Computed values

formula & space group & functional & remark & energy of mixing from Pb2SnHfO6 and Ca2SnHfO6 in the P4mm structure [meV/atom] \\
\hline
HfSnPbCaO$_6$ & Pmm2 & MACE-MPA-0 (machine-learned potential) & doubtful: the cell and its end members may not have kept one structure & 2.378 \\